Simulation summary

| Crystal | Functional | Remark | D_0 [eV] |
|---|---|---|---|
| gas-phase dissociation AlH2(NEt2) → AlH2 + NEt2 | B2GP-PLYP-D3(BJ)//ωB97X-D3(BJ) | not checked against measurements | 4.02 |